DFT results

Compound; System; Functional; Remark; Result
m-hafnium dioxide; C_O-W_Hf associate, in its lowest form at each charge; DFT-HSE06; not checked against measurements; "P_min (q = 0), lowest principal value of the elastic dipole tensor P_ij (P > 0 for expansion) -3.1 eV; intermediate eigenvalue of the elastic dipole tensor in charge state 0 (positive for lattice expansion) -2.3 eV; P_1 in the 0 charge state (elastic dipole principal values ordered P_1 ≥ P_2 ≥ P_3, positive for dilatation of the crystal) 2.2 eV"
dissociation of adsorbed SiH₂I₂ into adsorbed SiH₂I and adsorbed I on the Si-terminated (011) surface of IrSi (b < a < c setting) precovered with 5.1 F per nm²; 1.57 nm² cell; RPBE//rev-vdW-DF2; "a bond is so stretched that an adsorbate may be little more than its pieces; an adsorbed state may be short-lived"; reverse E_a relative to isolated adsorbed products 2.37 eV
second intermediate in the aqueous cleavage of the Si-O bond of Si(OSiH3)(OH)2-OH (a cluster model of SiO2) by HF with HCl; "3 further explicit waters, etchant at 1 mol/L, its parts already together, associative path; at this point: adduct"; ωB97M-V/SMD//B3LYP-D4; -; "Si-O WBO (bond to leaving group) 0.41; IAO-derived charge of the silicon center 1.93 e; IAO charge on the leaving O -0.71 e; Wiberg bond index of the newly formed Si–F bond 0.51"
F-43m BP containing 6.7×10²⁰ cm⁻³ of Mg_B defects (1.56% of B sites); periodic array of neutral dopants, at the undoped r2SCAN lattice, no spin-orbit coupling; LAK on r2SCAN geometries; "not checked against measurements; its carriers are neither clearly free nor bound"; "shift of the conduction band minimum on doping, referenced to the host atomic cores 0.041 eV; remaining spectral weight at the bottom of the conduction band 96 %; fraction of the conduction band edge state on magnesium 0.4 %"
amorphous mixed oxide of indium, gallium and zinc in the atomic proportions 2:3:1; "O atom (neighbours Ga at 1.83 Å (which has 4 O), Ga at 1.94 Å (5 O), Zn at 2.25 Å (5 O), In at 2.38 Å (6 O); 2.39 Å from the defect) at an O vacancy (charge +2; the missing O was bonded to 2 Ga and 1 Zn; nearest metals Zn at 1.6 Å, Ga at 2.4 Å, Ga at 2.7 Å, Zn at 3.5 Å and Ga at 3.5 Å), 1 eV broadening, energy scale calibrated to ZnO's measured peak"; r2SCAN with half a core hole; "not checked against measurements; a learned potential made the glass"; "cross section at the 1st of 3 maxima in the O K-edge NEXAFS spectrum 1.03 Mb; σ_peak (O K-edge, 2nd of 3 peaks) 1.00 Mb; O K-edge XANES peak cross-section (peak 3 of 3) 0.49 Mb"
As₂Se₃ (amorphous); reaction As-Se + HCl → As-Cl + H-Se of one molecule with one As-Se bond, at one 2.42 Å bond picked for a low transition state, with the attacked As bonded to 3 Se, and the leaving Se to 2 As at an angle of 105° to the bond; r2SCAN+rVV10; "barely checked against measurements; a learned potential made the glass; probably about 0.2 eV too low, to judge by coupled cluster on molecules; the attacked bond doesn't fully break"; "energy of the activated complex relative to the free gas and the bare glass 0.29 eV; reaction barrier measured from the molecule's most stable state beside the bond 0.66 eV"
clean InP(110); gain peak (mostly the symmetric C-H stretch of CH3 bonded to Si) in the infrared difference spectrum (after less before, reacting groups only, field normal to the surface, 20 cm-1 line width) of the step SiMe3(NMe2) → SiMe3* + NMe2*, 1.5 nm² cell; r2SCAN+rVV10; "not checked against measurements; the product may have lower forms"; infrared intensity per cell of a single line as high as the gain peak 2.2 km/mol
unsupported w-GaN(0001) film (P6_3mc, 7 cation layers); 2×2 cell, with 3 × (OH⁻ added on the positive face and H⁺ added on the negative face), doped with 1 Sc for Ga per 35 Å² cell, dopants in the middle layers; r2SCAN+rVV10; not checked against measurements; "average change in bond vectors upon doping, cation layer 1 counted from the polarization-positive face 0.01 Å; average change in bond vectors upon doping, cation layer 2 counted from the polarization-positive face 0.01 Å; average change in bond vectors upon doping, cation layer 3 counted from the polarization-positive face 0.03 Å; average change in bond vectors upon doping, cation layer 4 counted from the polarization-positive face 0.06 Å; average change in bond vectors upon doping, cation layer 5 counted from the polarization-positive face 0.03 Å; average change in bond vectors upon doping, cation layer 6 counted from the polarization-positive face 0.01 Å"